{"formula": "bromine-terminated germanium (111) with one Ge-Br bond per top-layer atom", "case": "etch step (*Ge)3GeBr + H(g) → (*Ge)2GeHBr + *Ge• (H• breaking the Ge-Ge back bond), A_cell = 1.25 nm²", "xc": "transition-state theory on RPBE//r²SCAN+rVV10", "remark": "r2SCAN+rVV10 missed its lab check on barriers; a lower path may exist; for an etchant aimed at that atom, though a free one may go elsewhere; semilocal DFT tends to lower or remove radicals' barriers; the saddle may be that of another motion", "log10 reaction rate (s⁻¹ per free site, from gas, 1 Torr, 25 °C)": -2.9, "log10 reaction rate (s⁻¹ per free site, from gas, 1 Torr, 250 °C)": 0.6, "log10 reaction rate (s⁻¹ per free site, from gas, 1 Torr, 600 °C)": 2.5}
{"formula": "(101) surface of α-cristobalite SiO2 with 4.9 chlorine atoms per square nanometer", "case": "etch step (*O)SiCl3 + Cl2(g) → *OCl + SiCl4(g) (Cl2 breaking the last Si-O back bond; once the site has reacted with 2 HCl), A_cell = 1.63 nm²", "xc": "transition-state theory on HSE06-D3(BJ)//r²SCAN+rVV10 with a ωB97M-V cluster correction", "remark": "r2SCAN+rVV10 missed its lab check on barriers; a lower path may exist", "log10 reaction rate (s⁻¹ per free site, from gas, 1 Torr, 25 °C)": -51.1, "log10 reaction rate (s⁻¹ per free site, from gas, 1 Torr, 250 °C)": -28.2, "log10 reaction rate (s⁻¹ per free site, from gas, 1 Torr, 600 °C)": -15.9, "log10 of the rate constant in s⁻¹ for reaction from the adsorbed state at 25 °C": -45.8, "log10 of the rate constant in s⁻¹ for reaction from the adsorbed state at 250 °C": -21.3, "log10 of the rate constant in s⁻¹ for reaction from the adsorbed state at 600 °C": -8.2}